Calculated properties

formula	space group	system	method	remark	result
cesium niobium tungsten oxide CsNbWO₆	Imma	neutral missing O atom (next to 2 Nb), calculated in a cell of 36 atoms	PBEsol	doubtful	net spin moment of the cell 1.996 μB
Mg2Si	Fm-3m	neutral Mg vacancy, 24-atom cell	PBEsol	-	net spin moment of the cell 0.000 μB; largest spin moment on one atom 0.000 μB
Mg₄SSeTe₂	Pm	Br-on-Se substitution, substituted fraction x = 1/4	PBE	doubtful: the moment doesn't fit the electron count, so bands are partly filled on this k-mesh	net spin moment of the cell 0.831 μB; largest spin moment on one atom 0.071 μB
K2PdCl4	P4/mmm	neutral K vacancy, 28-atom cell	r2SCAN	-	net spin moment of the cell 0.999 μB; largest spin moment on one atom 0.141 μB
magnesium cadmium zinc oxide Mg₂CdZnO₄	P3m1	neutral missing Zn atom, calculated in a cell of 32 atoms	r2SCAN	-	net spin moment of the cell 2 μB; largest spin moment on one atom 0.471 μB
barium zirconium titanium oxide Ba₂ZrTiO₆	Fm3̄m	vanadium-on-Zr substitution, substituted fraction x = 1/4	PBEsol	-	net spin moment of the cell 1 μB; largest spin moment on one atom 0.578 μB
2H-carborundum	-	neutral missing C atom, calculated in a cell of 36 atoms	PBE+D3(BJ)	doubtful	net spin moment of the cell 2 μB
K₂WO₄ (potassium orthotungstate)	C2/m	neutral missing W atom, calculated in a cell of 28 atoms	r2SCAN+D3(BJ)	-	net spin moment of the cell 6 μB; largest spin moment on one atom 1.435 μB
K₄Cl₃Br	R3̄m	S-on-Br substitution, substituted fraction x = 1/4	PBEsol	-	net spin moment of the cell 1 μB
LiVO₃ (lithium metavanadate)	R3̄	Pb-on-Li substitution, 12.5% Pb substitution	PBE	-	net spin moment of the cell 1 μB; largest spin moment on one atom 0.675 μB
AlCrO₂Cl₂	Pmm2	N-on-O substitution (site 2 of 2), 12.5% N substitution	optB86b-vdW+U	-	net spin moment of the cell 11 μB; largest spin moment on one atom 2.938 μB
HfZrO₄ (hafnium zirconate)	I4₁/a	neutral interstitial Li atom, calculated in a cell of 24 atoms	LDA	-	net spin moment of the cell 0.962 μB; largest spin moment on one atom 0.152 μB
Mg2Sn3O8	P63mc	Li substituting for Mg (6-fold site), 1 in 4	PBE	-	net spin moment of the cell 0.998 μB; largest spin moment on one atom 0.097 μB
Zr3Ge3N8	R3	neutral Ge vacancy, 28-atom cell	PBE	-	net spin moment of the cell 2 μB; largest spin moment on one atom 0.179 μB
tantalum vanadium oxide TaVO₅	Pmm2	N-on-O substitution (site 3 of 6), 10% N substitution	TPSS	-	net spin moment of the cell 1 μB; largest spin moment on one atom 0.606 μB
Ba3Sr2Ta2Nb2O15	P3m1	neutral O vacancy (site 1 of 5), 24-atom cell	PBEsol	doubtful	net spin moment of the cell 0.057 μB; largest spin moment on one atom 0.011 μB